Computed values

* K2TlF3 (potassium thallium fluoride) (C2/m): r²SCAN shifted to the HSE06 gap onset of direct absorption at 1 per μm 5.28 eV, computed onset above band gap 0.32 eV, onset of direct absorption at 10 per μm 5.36 eV, direct absorption at 589 nm 0.00 per μm, efficiency of an ideal solar cell 0.5 μm thick by direct absorption 0.0 %
* C14H17N5O (P-1): r²SCAN+rVV10 shifted to the HSE06 gap onset of direct absorption at 1 per μm 3.16 eV, computed onset above band gap 0.03 eV, onset of direct absorption at 10 per μm 3.29 eV, direct absorption at 589 nm 0.00 per μm, efficiency of an ideal solar cell 0.5 μm thick by direct absorption 3.1 %
* magnesium pyrovanadate (C2/m): r²SCAN shifted to the HSE06 gap onset of direct absorption at 1 per μm 4.18 eV, computed onset above band gap 0.19 eV, onset of direct absorption at 10 per μm 4.23 eV, direct absorption at 589 nm 0.00 per μm, efficiency of an ideal solar cell 0.5 μm thick by direct absorption 0.0 %
* Na3Tl2I5 (sodium thallium iodide) (R-3m): r²SCAN shifted to the HSE06 gap with spin–orbit coupling onset of direct absorption at 1 per μm 3.33 eV, computed onset above band gap 0.19 eV, onset of direct absorption at 10 per μm 3.82 eV, direct absorption at 589 nm 0.00 per μm, efficiency of an ideal solar cell 0.5 μm thick by direct absorption 2.0 %
* KAgCu2Cl4 (potassium silver copper chloride) (I222): r²SCAN+rVV10 shifted to the HSE06 gap onset of direct absorption at 1 per μm 4.31 eV, computed onset above band gap 1.19 eV, onset of direct absorption at 10 per μm 4.82 eV, direct absorption at 589 nm 0.00 per μm, efficiency of an ideal solar cell 0.5 μm thick by direct absorption 0.0 %
* KUO2S (P4mm): r²SCAN shifted to the HSE06 gap onset of direct absorption at 1 per μm 3.89 eV, computed onset above band gap 0.83 eV, onset of direct absorption at 10 per μm 4.06 eV, direct absorption at 589 nm 0.00 per μm, efficiency of an ideal solar cell 0.5 μm thick by direct absorption 0.5 %
* C20H11F2NO2 (P-1): r²SCAN+rVV10 shifted to the HSE06 gap onset of direct absorption at 1 per μm 2.81 eV, computed onset above band gap 0.03 eV, onset of direct absorption at 10 per μm 2.89 eV, direct absorption at 589 nm 0.00 per μm, efficiency of an ideal solar cell 0.5 μm thick by direct absorption 5.4 %
* RbNaSeO3 (P-3m1): r²SCAN shifted to the HSE06 gap onset of direct absorption at 1 per μm 5.83 eV, computed onset above band gap 0.26 eV, onset of direct absorption at 10 per μm 5.90 eV, direct absorption at 589 nm 0.00 per μm, efficiency of an ideal solar cell 0.5 μm thick by direct absorption 0.0 %
* lithium hexachloroniobate (R-3): r²SCAN+rVV10 shifted to the HSE06 gap onset of direct absorption at 1 per μm 3.25 eV, computed onset above band gap 0.12 eV, onset of direct absorption at 10 per μm 3.34 eV, direct absorption at 589 nm 0.00 per μm, efficiency of an ideal solar cell 0.5 μm thick by direct absorption 2.4 %
* Ni2InSbO6 (R3): r²SCAN+U shifted to the HSE06 gap onset of direct absorption at 1 per μm 3.60 eV, computed onset above band gap 0.66 eV, onset of direct absorption at 10 per μm 4.63 eV, direct absorption at 589 nm 0.00 per μm, efficiency of an ideal solar cell 0.5 μm thick by direct absorption 1.7 %
* LiSrWF8 (lithium strontium tungsten fluoride) (I-4): r²SCAN+U shifted to the HSE06 gap onset of direct absorption at 1 per μm 6.23 eV, computed onset above band gap 2.75 eV, onset of direct absorption at 10 per μm 7.45 eV, direct absorption at 589 nm 0.00 per μm, efficiency of an ideal solar cell 0.5 μm thick by direct absorption 0.1 %
* MgZnNiMnTi4O12 (P1): r²SCAN+U shifted to the HSE06 gap onset of direct absorption at 1 per μm 3.42 eV, computed onset above band gap 0.01 eV, onset of direct absorption at 10 per μm 3.62 eV, direct absorption at 589 nm 0.00 per μm, efficiency of an ideal solar cell 0.5 μm thick by direct absorption 1.6 %
* FeClF6 (P2_1): r²SCAN+U+rVV10 shifted to the HSE06 gap onset of direct absorption at 1 per μm 5.11 eV, computed onset above band gap 0.05 eV, onset of direct absorption at 10 per μm 5.79 eV, direct absorption at 589 nm 0.00 per μm, efficiency of an ideal solar cell 0.5 μm thick by direct absorption 0.0 %
* Li4SmY3S8 (lithium samarium yttrium sulfide) (R-3m): r²SCAN shifted to the HSE06 gap (remark: 4f levels left out) onset of direct absorption at 1 per μm 3.79 eV, computed onset above band gap 0.95 eV, onset of direct absorption at 10 per μm 3.86 eV, direct absorption at 589 nm 0.00 per μm, efficiency of an ideal solar cell 0.5 μm thick by direct absorption 0.6 %
* NaMgCrF6 (sodium magnesium chromium fluoride) (P-31c): r²SCAN+U shifted to the HSE06 gap onset of direct absorption at 1 per μm 6.12 eV, computed onset above band gap 0.07 eV, onset of direct absorption at 10 per μm 8.46 eV, direct absorption at 589 nm 0.00 per μm, efficiency of an ideal solar cell 0.5 μm thick by direct absorption 0.0 %
* Ca2ScVO6 (P21/c): r²SCAN shifted to the HSE06 gap onset of direct absorption at 1 per μm 3.19 eV, computed onset above band gap 0.09 eV, onset of direct absorption at 10 per μm 3.35 eV, direct absorption at 589 nm 0.00 per μm, efficiency of an ideal solar cell 0.5 μm thick by direct absorption 2.9 %
* CoGeTeO6 (P-31c): r²SCAN+U shifted to the HSE06 gap onset of direct absorption at 1 per μm 4.16 eV, computed onset above band gap 0.62 eV, onset of direct absorption at 10 per μm 4.97 eV, direct absorption at 589 nm 0.00 per μm, efficiency of an ideal solar cell 0.5 μm thick by direct absorption 0.0 %
* KInSiF6 (P312): r²SCAN shifted to the HSE06 gap onset of direct absorption at 1 per μm 5.35 eV, computed onset above band gap 0.05 eV, onset of direct absorption at 10 per μm 5.73 eV, direct absorption at 589 nm 0.00 per μm, efficiency of an ideal solar cell 0.5 μm thick by direct absorption 0.0 %
* C4H10CuIN2 (C2/m): r²SCAN+rVV10 shifted to the HSE06 gap onset of direct absorption at 1 per μm 4.69 eV, computed onset above band gap 0.83 eV, onset of direct absorption at 10 per μm 5.15 eV, direct absorption at 589 nm 0.00 per μm, efficiency of an ideal solar cell 0.5 μm thick by direct absorption 0.0 %
* Pa2O5H2 (Cmmm): r²SCAN shifted to the HSE06 gap onset of direct absorption at 1 per μm 4.80 eV, computed onset above band gap 0.47 eV, onset of direct absorption at 10 per μm 5.11 eV, direct absorption at 589 nm 0.00 per μm, efficiency of an ideal solar cell 0.5 μm thick by direct absorption 0.0 %
* Ba2SrMoO6 (barium strontium molybdenum oxide) (C2/m): r²SCAN shifted to the HSE06 gap onset of direct absorption at 1 per μm 3.98 eV, computed onset above band gap 0.44 eV, onset of direct absorption at 10 per μm 4.14 eV, direct absorption at 589 nm 0.00 per μm, efficiency of an ideal solar cell 0.5 μm thick by direct absorption 0.1 %
* LaBi3O4Cl4 (Amm2): r²SCAN shifted to the HSE06 gap onset of direct absorption at 1 per μm 4.06 eV, computed onset above band gap 0.41 eV, onset of direct absorption at 10 per μm 5.13 eV, direct absorption at 589 nm 0.00 per μm, efficiency of an ideal solar cell 0.5 μm thick by direct absorption 0.1 %
* C3H7N3O3S (P2_1/c): r²SCAN+rVV10 shifted to the HSE06 gap onset of direct absorption at 1 per μm 6.46 eV, computed onset above band gap 0.05 eV, onset of direct absorption at 10 per μm 7.17 eV, direct absorption at 589 nm 0.00 per μm, efficiency of an ideal solar cell 0.5 μm thick by direct absorption 0.0 %
* Mg30CoFeO32 (P4/mmm): r²SCAN+U shifted to the HSE06 gap onset of direct absorption at 1 per μm 4.90 eV, computed onset above band gap 1.65 eV, onset of direct absorption at 10 per μm 5.32 eV, direct absorption at 589 nm 0.00 per μm, efficiency of an ideal solar cell 0.5 μm thick by direct absorption 0.0 %
* Rb2KAgO2 (rubidium potassium silver oxide) (Pnnm): r²SCAN+rVV10 shifted to the HSE06 gap onset of direct absorption at 1 per μm 3.58 eV, computed onset above band gap 0.59 eV, onset of direct absorption at 10 per μm 4.13 eV, direct absorption at 589 nm 0.00 per μm, efficiency of an ideal solar cell 0.5 μm thick by direct absorption 0.9 %
* CsLiGa2H8 (cesium lithium gallium hydride) (R-3): r²SCAN shifted to the HSE06 gap onset of direct absorption at 1 per μm 6.37 eV, computed onset above band gap 0.23 eV, onset of direct absorption at 10 per μm 6.50 eV, direct absorption at 589 nm 0.00 per μm, efficiency of an ideal solar cell 0.5 μm thick by direct absorption 0.0 %
* C13H16O5 (C2): r²SCAN+rVV10 shifted to the HSE06 gap onset of direct absorption at 1 per μm 5.36 eV, computed onset above band gap 0.15 eV, onset of direct absorption at 10 per μm 5.67 eV, direct absorption at 589 nm 0.00 per μm, efficiency of an ideal solar cell 0.5 μm thick by direct absorption 0.0 %
* Pb9O4Br10 (P4/n): r²SCAN+rVV10 shifted to the HSE06 gap onset of direct absorption at 1 per μm 3.84 eV, computed onset above band gap 0.22 eV, onset of direct absorption at 10 per μm 4.09 eV, direct absorption at 589 nm 0.00 per μm, efficiency of an ideal solar cell 0.5 μm thick by direct absorption 0.3 %
* Na2GeBr4 (Pbam): r²SCAN+rVV10 shifted to the HSE06 gap onset of direct absorption at 1 per μm 3.70 eV, computed onset above band gap 0.26 eV, onset of direct absorption at 10 per μm 4.20 eV, direct absorption at 589 nm 0.00 per μm, efficiency of an ideal solar cell 0.5 μm thick by direct absorption 0.5 %
* C32H24N2O2 (C2): r²SCAN+rVV10 shifted to the HSE06 gap onset of direct absorption at 1 per μm 2.96 eV, computed onset above band gap 0.00 eV, onset of direct absorption at 10 per μm 3.13 eV, direct absorption at 589 nm 0.00 per μm, efficiency of an ideal solar cell 0.5 μm thick by direct absorption 5.1 %
* CaPtH6 (R-3m): r²SCAN shifted to the HSE06 gap onset of direct absorption at 1 per μm 4.45 eV, computed onset above band gap 1.26 eV, onset of direct absorption at 10 per μm 4.47 eV, direct absorption at 589 nm 0.00 per μm, efficiency of an ideal solar cell 0.5 μm thick by direct absorption 0.0 %
* K3AcBi2S6 (potassium actinium bismuth sulfide) (C2/m): r²SCAN+rVV10 shifted to the HSE06 gap onset of direct absorption at 1 per μm 3.40 eV, computed onset above band gap 0.31 eV, onset of direct absorption at 10 per μm 3.47 eV, direct absorption at 589 nm 0.00 per μm, efficiency of an ideal solar cell 0.5 μm thick by direct absorption 1.7 %